Calculated properties

tetragonal Rb₂MgBr₄ (rubidium magnesium bromide) (space group I4/mmm, tetragonal) by TDDFT on the F centre (PBE0, in an embedded cluster) -> mean energy of the F centre's absorption band by TDDFT 2.42 eV, photon energy of the lowest part of the F centre's band by TDDFT 2.062 eV, splitting of the F centre's band by TDDFT 0.53 eV
rhombohedral Na₅BrCl₄ (space group R3̄m, rhombohedral) by TDDFT on the F centre (PBE0, in an embedded cluster) -> mean energy of the F centre's absorption band by TDDFT 2.89 eV, photon energy of the lowest part of the F centre's band by TDDFT 2.60 eV, splitting of the F centre's band by TDDFT 0.44 eV
tetragonal NaLiTe (sodium lithium telluride) (space group P4/nmm, tetragonal) by TDDFT on the F centre (PBE0, in an embedded cluster) -> mean energy of the F centre's absorption band by TDDFT 2.23 eV, photon energy of the lowest part of the F centre's band by TDDFT 2.032 eV, splitting of the F centre's band by TDDFT 0.29 eV
Na3SF (space group Pnma) by TDDFT on the F centre (PBE0, in an embedded cluster) -> mean energy of the F centre's absorption band by TDDFT 3.50 eV, photon energy of the lowest part of the F centre's band by TDDFT 3.241 eV, splitting of the F centre's band by TDDFT 0.54 eV
tetragonal NaLiS (sodium lithium sulfide) (space group P4/nmm, tetragonal) by TDDFT on the F centre (PBE0, in an embedded cluster) -> mean energy of the F centre's absorption band by TDDFT 2.97 eV, photon energy of the lowest part of the F centre's band by TDDFT 2.737 eV, splitting of the F centre's band by TDDFT 0.35 eV
Cs2SrF4 (space group I4/mmm) by TDDFT on the F centre (PBE0, in an embedded cluster) -> mean energy of the F centre's absorption band by TDDFT 2.56 eV, photon energy of the lowest part of the F centre's band by TDDFT 2.306 eV, splitting of the F centre's band by TDDFT 0.77 eV
cubic Al₆Sr₄O₁₂Se (space group I4̄3m, cubic) by TDDFT on the F centre (PBE0, in an embedded cluster) -> mean energy of the F centre's absorption band by TDDFT 2.35 eV, photon energy of the lowest part of the F centre's band by TDDFT 2.351 eV, splitting of the F centre's band by TDDFT 0.00 eV
cubic beryllium oxide (space group F4̄3m, cubic) by TDDFT on the F centre (PBE0, in an embedded cluster) -> mean energy of the F centre's absorption band by TDDFT 5.81 eV, photon energy of the lowest part of the F centre's band by TDDFT 5.808 eV, splitting of the F centre's band by TDDFT 0.00 eV
rhombohedral Cs₆SeI₄ (space group R3̄c, rhombohedral) by TDDFT on the F centre (PBE0, in an embedded cluster) -> mean energy of the F centre's absorption band by TDDFT 1.51 eV, photon energy of the lowest part of the F centre's band by TDDFT 1.321 eV, splitting of the F centre's band by TDDFT 0.44 eV
tetragonal Rb₂CaCl₄ (rubidium calcium chloride) (space group I4/mmm, tetragonal) by TDDFT on the F centre (PBE0, in an embedded cluster) -> mean energy of the F centre's absorption band by TDDFT 2.28 eV, photon energy of the lowest part of the F centre's band by TDDFT 2.159 eV, splitting of the F centre's band by TDDFT 0.36 eV
matlockite-type SrClF (space group P4/nmm) by TDDFT on the F centre (PBE0, in an embedded cluster) -> mean energy of the F centre's absorption band by TDDFT 3.00 eV, photon energy of the lowest part of the F centre's band by TDDFT 2.80 eV, splitting of the F centre's band by TDDFT 0.62 eV
tetragonal K₂MgBr₄ (potassium magnesium bromide) (space group I4/mmm, tetragonal) by TDDFT on the F centre (PBE0, in an embedded cluster) -> mean energy of the F centre's absorption band by TDDFT 2.53 eV, photon energy of the lowest part of the F centre's band by TDDFT 2.207 eV, splitting of the F centre's band by TDDFT 0.48 eV
Rb2MgCl4 (space group I4/mmm) by TDDFT on the F centre (PBE0, in an embedded cluster) -> mean energy of the F centre's absorption band by TDDFT 2.67 eV, photon energy of the lowest part of the F centre's band by TDDFT 2.48 eV, splitting of the F centre's band by TDDFT 0.29 eV
cubic magnesium oxide (space group F4̄3m, cubic) by TDDFT on the F centre (PBE0, in an embedded cluster) -> mean energy of the F centre's absorption band by TDDFT 4.34 eV, photon energy of the lowest part of the F centre's band by TDDFT 4.341 eV, splitting of the F centre's band by TDDFT 0.00 eV